formula & space group & case & theory & remark & result \\
\hline
InZnAu$_4$Sr & I-4m2 & - & PBEsol & without LO-TO splitting & maximum zone-center phonon frequency (no LO-TO splitting) 201 cm-1 \\
LiRbH$_2$Br$_4$ & I222 & - & PBEsol & - & formation enthalpy -1.10 eV per atom \\
NiCo$_3$Zr$_4$Ge$_4$ & I-42m & - & PBEsol & - & atomic volume 15.3 Å^3/atom \\
Lu$_3$YLa$_2$O$_9$ & P3m1 & substitutional Sr impurity at the Lu site (site 2 of 3), 1 out of 9 & r2SCAN & - & a-axis length 3.751 Å; c-axis lattice parameter 17.60 Å; avg. dopant–NN distance (4 neighbors) 2.467 Å; relative variation of the volume per atom 1.581 % \\
Ti$_2$CaO$_4$ & Cmcm & substitutional Ta impurity at the Ti site, 1 out of 12 & HSE06 & - & density of states within about 0.4 eV of the Fermi energy 0.104 states/eV per atom \\
SnZrSe$_4$ & - & neutral Se-site vacancy (site 1 of 3) in a sheet, 36-atom cell, μ$_i$ = μ$_i$(pure element) & PBEsol & doubtful & defect formation enthalpy ΔH$_f$ 2.09 eV \\
NaK$_3$H$_4$S$_4$ & P1 & - & PBEsol & doubtful & orientationally averaged effective hole mass (harmonic average) 3.238 m_e \\
Mg$_3$Hg$_2$STe$_2$Se$_2$ & Pm & - & MACE-MPA-0 (machine-learned potential) & - & formation enthalpy -0.72 eV per atom \\
MoTi$_3$N$_2$ & C2/m & - & HISS & - & density of states within about 0.4 eV of the Fermi energy 0.320 states/eV per atom \\
Zn$_2$HgCdTe$_2$Se$_2$ & Pm & - & GAM & doubtful: the gap is so narrow that the bands may be crossed or inverted & calculated energy band gap 0.10 eV \\
In$_4$Ca$_9$N & P-1 & - & r2SCAN & - & a-axis length 5.294 Å; b-axis length 9.255 Å; c-axis lattice parameter 9.255 Å \\
Ta5Cr & Cmmm & (100) surface, 9.2 Å film & PBEsol & - & E$_{surf}$ 2.57 J/m^2 \\
Mo$_3$Ti$_2$Si$_4$ & P2$_1$/c & substitutional Sb impurity at the Si site (next to 4 Mo, 1 Si and 4 Ti), 1 out of 16 & PET-OMat-S (machine-learned potential) & - & substitution energy 1.89 eV \\
Pt$_9$Rh$_2$Fe & P4/mmm & substitutional Zn impurity at the Fe site, 1 out of 4 & PBEsol & - & substitution energy -0.66 eV \\
In$_2$Cu$_3$ & P-3m1 & (0001) surface plane, d$_{slab}$ = 10.8 Å & r2SCAN & doubtful & density of states within about 0.2 eV of the Fermi energy 0.432 states/eV per atom \\
Ag$_5$Y$_2$Mg & I4/mmm & substitutional Gd impurity at the Y site, 1 out of 8 & PBEsol & - & a-axis length 4.917 Å; c-axis lattice parameter 13.34 Å; avg. dopant–NN distance (14 neighbors) 3.245 Å; relative variation of the volume per atom 0.172 % \\